DFT results

An ordered alloy with Te on 1 of 16 Si sites in Si (Fd-3m) (neutral Si15Te cell of symmetry F-43m, in shear on (111) along [11-2], other stresses relaxed) was studied in r²SCAN, where its strain normal to the plane (at 17.5% shear strain) equals 1.0 %, its strain normal to the plane (at 21% shear strain) equals 1.1 %, its strain normal to the plane (at 24.5% shear strain) equals 1.1 %, its strain normal to the plane (at 28% shear strain) equals 0.8 %, its strain normal to the plane (at 31.5% shear strain) equals 0.5 % and its strain normal to the plane (at 35% shear strain) equals 0.1 %.
Within PBEsol ΔSCF on r²SCAN+rVV10 geometries, a C atom (in a molecule with no bond to the surface; bonded to 3 H and C; 0.7 Å below the adsorbate-free surface's top heavy atom; one of 2 alike) of intact adsorbed (3-aminopropyl)triethoxysilane on amorphous SiO2 with 4.1 OH per nm² (coverage 0.69 per nm²) (remark: not checked against measurements; one small patch, and a learned potential made the glass; the surface is metastable, as it has a lower form) is found to have a core-level C 1s binding-energy shift (relative to C bonded to 3 H and C in gaseous APTES) of -0.10 eV.
the vapor-phase conversion of HfF4 and Al(C2H5)3 into Hf(C2H5)F3 and Al(C2H5)2F by exchange of ligands was studied in ωB97X-D3(BJ), where its Hf-F distance (reacting bond in the first reactant) equals 1.90 Å, its Hf-F Mayer bond order (reacting bond in the first reactant) equals 0.98, its Hirshfeld charge on the Hf in the first reactant equals 1.07 e, its Al-C distance (reacting bond in the second reactant) equals 1.96 Å, its Al-C Mayer bond order (reacting bond in the second reactant) equals 1.03 and its Hirshfeld charge on the Al in the second reactant equals 0.57 e.
The reaction Si-Si + H2 → Si-H + H-Si of one molecule with one Si-Si bond in amorphous Si40C44H60 (SiC:H, [H] = 42 at.%) (at one 2.29 Å bond picked for a low transition state, with the attacked Si bonded to 2 C and 2 Si, and the leaving Si to 1 H, 2 C and 1 Si at angles of 94°, 107° and 116° to the bond) was studied in transition-state theory on r²SCAN+rVV10 (remark: not checked against measurements; the glass is a bond-switching model; other bonds change too; may be several orders of magnitude too high; no tunnelling or back reaction), where its log10 of the rate constant in s⁻¹ (once the molecule is beside the bond, 25 °C) equals -11.4 and its log10 of the rate per bond in s⁻¹ (in equilibrium with the gas at 1 bar, 25 °C) equals -19.9.